DFT results

[HISS] monoclinic HfO2 (space group P21/c), Cr on Hf's site, net spin 2 μB at charge 0 and 3 μB at charge -1 (remark: such values missed their lab check): vertical transition energy for radiative electron capture, initial charge state 0 = 3.60 eV, vertical photoionization energy for electron emission from charge state -1 = 6.10 eV